First-principles data

At the PBE0-D3(BJ)//ωB97X-D3(BJ) level, the gas-phase dissociative electron attachment e⁻ + PHMe → PMe⁻ + H (remark: not checked against measurements) shows a thermodynamic threshold energy at 0 K of 2.57 eV.
According to rev-vdW-DF2, CCCCC* → CCCC* + C* on Si-terminated PtSi(011) (b < a < c setting) (remark: this method missed its lab check; a much lower path may exist) has an activation energy (Ea) relative to the adsorbed reactant state of 2.25 eV.
At the r²SCAN+rVV10 level, a Zn atom (bonded to 2 C, and to 2 Al of the surface) of intact adsorbed ZnEt2 on clean Al(111) surface (at a coverage of 0.91/nm²) (remark: at best metastable, as a reacted form is lower) shows a bond distance R(Zn–C) of 2.01 Å, a d(Zn–Al_surf) of 2.58 Å and a z − z(top heavy atom of the adsorbate-free surface) of 2.2 Å.
At the LAK on r²SCAN geometries level, an In atom (neighbours O at 2.05, 2.15, 2.17 and 2.21 Å; H at 1.81 Å; nearest metal Zn at 3.20 Å; 1.81 Å from the defect) at an O vacancy holding one H (charge +1; as H on metal; the missing O was bonded to 2 In and 1 Zn; nearest metals In at 1.9 Å, In at 2.0 Å, In at 3.2 Å, Zn at 3.4 Å and In at 3.4 Å) in underdense amorphous InGaZnO4 of density 5.53 g/cm³ (remark: such values missed their lab check, which had only other elements; a learned potential made the glass; includes a lasting rearrangement of the glass) shows a ¹¹⁵In quadrupolar coupling constant C_Q of -178 MHz and a quadrupolar asymmetry of 0.34.
According to HSE06-D3(BJ)//r²SCAN+rVV10, the reaction N-H* + SiMe3(OMe) → N-SiMe3* + MeOH (SiMe3(OMe) = methoxytrimethylsilane) on non-crystalline Si3N4 with 4.3 surface NH2 and 4.3 surface NH per square nanometer (1.16 nm² surface unit cell) (remark: r2SCAN+rVV10 missed its lab check on barriers; a higher saddle may lie on the way; its edge-sharing tetrahedra may be unusually reactive; one patch of a glass that a learned potential made; the slab has a lower form) has an ETS − EIS, with the adsorbed state as initial state (IS) of 1.33 eV and a transition-state energy relative to the separated reactants of 0.55 eV.
According to r2SCAN meta-GGA, a-InGaZnO (In:Ga:Zn = 2:2:1) with one O atom replaced by F (charge +1, as a fluoride ion, with F bonded to Zn at 2.02 Å, In at 2.17 Å, In at 2.47 Å, In at 2.56 Å) (remark: a learned potential made the glass) has a highest harmonic vibrational frequency of the defect atoms (host fixed) of 401 cm-1 and a Bader effective charge of that F of -0.80 e.
At the ωB97M-V//PBE0-D3(BJ) level, the gas-phase reaction AsI3 + H2O → AsI2(OH) + HI (remark: not checked against measurements; the barrier from the reactants' complex may be much higher) shows a one-step activation enthalpy at 298 K relative to the separated reactants of 72.9 kJ/mol, a Gibbs free energy of activation at 298 K and 1 bar (one step, relative to separated reactants) of 114 kJ/mol, a Gibbs free energy of activation at 500 K and 1 bar (one step, relative to separated reactants) of 143 kJ/mol and a Gibbs free energy of activation at 700 K and 1 bar (one step, relative to separated reactants) of 172 kJ/mol.
At the r2SCAN meta-GGA level, wurtzite-type GaN with calcium substituted on 8.33% and hafnium on 8.33% of the cation sites ((0001) film, +2% biaxial strain, one Ga40Ca4Hf4N48 SQS) (remark: the same calculation in r2SCAN+rVV10 missed its lab check) shows an optical dielectric constant normal to the c-axis of 5.77 and a high-frequency relative permittivity ε∞ along c of 5.85.
According to optB88-vdW//rev-vdW-DF2, atomic I adsorbed on Si-terminated hexagonal MoSi2(10-11) (remark: the same calculation in rev-vdW-DF2 missed its lab check on binding energies; the surface itself rearranges) has an adsorption Gibbs free energy ΔG_ads(T, p) at T = 200 °C and p = 10 Pa, harmonic approximation of -1.65 eV, an adsorption Gibbs free energy ΔG_ads(T, p) at T = 300 °C and p = 10 Pa, harmonic approximation of -1.45 eV and an adsorption Gibbs free energy ΔG_ads(T, p) at T = 400 °C and p = 10 Pa, harmonic approximation of -1.24 eV.
At the r²SCAN+rVV10 level, the reaction RuO4 → RuO3* + O* at a full inhibitor layer of 1,3-dimethylimidazol-2-ylidene (bound by IMe → C5H7N2* + ½ H2; 3.4 per nm²) on pristine (100) surface of TiN (1.78 nm² surface unit cell) (remark: not checked against measurements; from a constrained structure, not a true saddle; its electronic state is in doubt; other bonds change too) shows a transition-state energy relative to the separated reactants of -5.73 eV and a change in transition-state energy due to the inhibitor (inhibited − uninhibited, most favorable site on each) of 1.25 eV.
According to transition-state theory on optB88-vdW//r²SCAN+rVV10, tetrakis(dimethylamido)zirconium adsorbed on a full inhibitor layer of butanethiol (bound by BuSH → C4H9* + S* + ½ H2; 2.7 per nm²), less one molecule per cell, on bare W(110) (1.48 nm² cell) (remark: not checked against measurements; its electronic state is in doubt; with estimated vibrations) has an Arrhenius parameter Ea of molecular desorption at 250 °C of 1.14 eV, a lg(k_des/s⁻¹), molecular desorption, T = 150 °C of 5.3, a lg(k_des/s⁻¹), molecular desorption, T = 250 °C of 8.0 and a lg(k_des/s⁻¹), molecular desorption, T = 350 °C of 9.7.
According to optB88-vdW//rev-vdW-DF2, the formation of TiCpCl2* + Al(CH3)2Cl2* from TiCpCl3* + Al(CH3)2Cl* on the Al-terminated Al3Ti(110) slab (remark: the same calculation in rev-vdW-DF2 missed its lab check; an adsorbate has partly split; only an estimate, as no saddle converged; the top lies below the separated reactants or products) has an activation barrier with respect to the separately adsorbed reactants of -0.10 eV.
According to harmonic transition-state theory on optB88-vdW//rev-vdW-DF2, the conversion of adsorbed H2O and adsorbed chlorine into adsorbed HCl and adsorbed OH on Al/Ni-terminated NiAl(110) (remark: the same calculation in rev-vdW-DF2 missed its lab check on barriers) has a log10 of the reverse reaction rate per site in s⁻¹ at unit coverages and 300 °C of 11.2.
At the r2SCAN meta-GGA level, the point defect S(O) in monoclinic HfO2 (P2_1/c, no. 14) (O site type: 3 × Hf at mean 2.08 Å, spin polarization 1 μB at q = +3 and 0 μB at q = +2) (remark: it has rearranged away from the named sites; one charge is never the lowest (negative U); from an extrapolated curve; such values missed their lab check) shows a Franck–Condon relaxation energy in charge state +3 after a vertical transition from charge state +2 of 0.95 eV and a dimensionless Huang–Rhys coupling constant S for the defect relaxing in charge state +3 from its charge +2 geometry of 21.
According to optB88-vdW//rev-vdW-DF2, the CH3NCH* → CH3N* + CH* step on the Si-terminated ZrSi2(021) slab (bulk axes ordered c < a < b) (remark: not checked against measurements) has a reaction energy at infinite separation of the adsorbed species of -1.05 eV.
According to r²SCAN on HSE06 geometries, Si on Zn's site next to a vacancy of Zn in wurtzite ZnO (P63mc) (charge +1, spin 1/2, about C1 symmetry, nucleus: O with 4 Zn at 1.96 to 1.99 Å, 3.01 Å from the atom with the most spin) (remark: in a test radical the isotropic part was over 25% off the all-electron value) has a ¹⁷O A_iso of -5.25 MHz and an anisotropic part b of the ¹⁷O hyperfine interaction (A∥ = a_iso + 2b) of -7.98 MHz.